DFT results

Compound, Space group, Functional, Remark, CuInSnO4–CuInHfO4 mixing energy (Imma endmembers as reference) [meV atom⁻¹]
SnHfIn2Cu2O8, Imm2, r²SCAN, doubtful: the cell and its end members may not have kept one structure, 56.30